Simulation summary

ωB97M-V//ωB97X-D3(BJ) run on gaseous HfI(NMe2)2, name: bis(dimethylamido)iodohafnium finished: Hf 5d share of the extra electron's orbital in the relaxed anion = 52 %, Hf 6s share of the extra electron's orbital in the relaxed anion = 38 %, share of the extra electron's orbital in the relaxed anion that lies outside the free atoms' occupied shells = 5 %, root-mean-square radius of the extra electron's orbital in the relaxed anion = 2.2 Å
r2SCAN meta-GGA run on (50-54) twin in WC-type TaN (remark: a lower structure may exist) finished: shortest N-N distance = 2.58 Å, shortest N-Ta distance = 2.00 Å, shortest Ta-Ta distance = 2.81 Å
ωB97M-V/SMD//B3LYP-D4 run on the aqueous oxidation of the Si-Si bond of Si(OSiH3)2(SiH3)-SiH3 (a cluster model of silicon under its native oxide) by HO2⁻, 3 further explicit waters, etchant at 1 mol/L, multistep oxidation (remark: this method missed its lab check; rough, as its top isn't a saddle) finished: Gibbs energy barrier at 25 °C (largest rise from the reactants or any minimum reached first) = 23.5 kJ/mol, log10 of the Eyring rate per bond in s⁻¹ (25 °C, 1 mol/L of etchant) = 8.7, log10 of the second-order Eyring rate constant per bond in L mol⁻¹ s⁻¹ (25 °C, dilute limit) = 8.7
rev-vdW-DF2 run on vacancy of Sb beside a vacancy of Sb in free-standing monolayer antimonene (buckled honeycomb) (remark: such values missed their lab check) finished: transition level above valence band (0/-1) = 1.29 eV, transition level below conduction band (0/-1) = -0.07 eV, transition level relative to the vacuum level (0/-1) = -3.66 eV
HSE06 hybrid DFT run on diamond cubic Si [Fd-3m], B on Si's site next to interstitial O, in its lowest form at each charge finished: change in formation energy at a hydrostatic volume change of -1.5% (charge -1, Fermi level at the valence band top) = -58 meV, change in formation energy at a hydrostatic volume change of +1.5% (charge -1, Fermi level at the valence band top) = 54 meV, change in formation energy at -2% biaxial strain in the (001) plane in the most favourable orientation (charge -1, Fermi level at the valence band top) = -208 meV, change in formation energy at +2% biaxial strain in the (001) plane in the most favourable orientation (charge -1, Fermi level at the valence band top) = -97 meV, change in formation energy at -1% strain under uniaxial stress along [110] in the most favourable orientation (charge -1, Fermi level at the valence band top) = -154 meV, change in formation energy at +1% strain under uniaxial stress along [110] in the most favourable orientation (charge -1, Fermi level at the valence band top) = -74 meV
detailed balance with unit sticking on rev-vdW-DF2 run on Si3H8 adsorbed on Si-terminated NiSi2(111) (remark: this method missed its lab check on binding energies) finished: log10 of the desorption rate constant in s⁻¹ (200 °C) = 11.4, log10 of the desorption rate constant in s⁻¹ (300 °C) = 12.2, log10 of the desorption rate constant in s⁻¹ (400 °C) = 12.8
optB88-vdW//rev-vdW-DF2 run on RhCl(PF3)* → RhCl* + PF3* over the Si-terminated (011) facet of RhSi (MnP-type structure, b < a < c) (remark: the same calculation in rev-vdW-DF2 missed its lab check; a much lower path may exist) finished: activation barrier from the adsorbed reactant = 1.41 eV
B2GP-PLYP-D3(BJ)//ωB97X-D3(BJ) run on Br atom loss from gaseous CFClBr2 to form CFClBr (remark: not checked against measurements) finished: bond dissociation energy at 0 K = 2.44 eV
r2SCAN ΔSCF on r2SCAN+rVV10 geometries run on Mo(110), with half a layer of O in threefold hollows (2×1), surface Mo atom (bonded to H, O and 10 Mo, and to Br of the adsorbate; 1.1 Å below the adsorbate-free surface's top heavy atom) beside reacted HBr (split into Br (on Mo) and H (on Mo)), coverage 0.89 per nm² (remark: other products may be lower) finished: core-level Mo 3d5/2 binding energy (from the Fermi level, calibrated to one measured line) = 228.25 eV, core-level Mo 3d5/2 binding-energy shift (relative to the substrate's own line) = 0.36 eV, initial-state part of the Mo 3d5/2 shift (relative to the substrate's own line) = 0.51 eV, final-state (screening) part of the Mo 3d5/2 shift (relative to the substrate's own line) = -0.15 eV
HSE06 ΔSCF on r2SCAN geometries run on amorphous phase of In-Ga-Zn-O with 3:1:2 cation stoichiometry, O atom (neighbours In at 2.08 Å (which has 5 O), In at 2.10 Å (5 O), In at 2.16 Å (5 O)), defect-free, quenched sample 1 (remark: not checked against measurements; a learned potential made the glass) finished: core-level O 1s binding-energy shift (relative to its element's mean in the defect-free film) = -0.23 eV
r2SCAN meta-GGA run on amorphous phase of In-Ga-Zn-O with 1:2:1 cation stoichiometry, O atom (bonded to 3 Ga; 2.36 Å from the defect) at an O vacancy holding two H (charge +2; as one H on metal and a hydroxyl; the missing O was bonded to 2 In, 1 Ga and 1 Zn; nearest metals Zn at 2.0 Å, Ga at 2.1 Å, In at 2.5 Å, In at 2.9 Å and Ga at 3.2 Å) (remark: such values missed their lab check; a learned potential made the glass) finished: quadrupole coupling C_Q of ¹⁷O = 5.51 MHz, field-gradient asymmetry η = 0.42
PBEsol (partly with r2SCAN force constants) + T-matrix and Boltzmann transport run on 4H-carborundum [#186], B interstitial defect (B_i), 4H polytype, charge +3, no free-carrier scattering, 1e20 defects/cm³ (remark: the same calculation in r2SCAN missed its lab check on dopants that give free carriers; the defect's scattering is probably a little low; from a small supercell, whose images affect the defect strongly) finished: lattice thermal conductivity at 300 K (perpendicular to c) = 322 W/(m K), lattice thermal conductivity at 300 K (along c) = 277 W/(m K)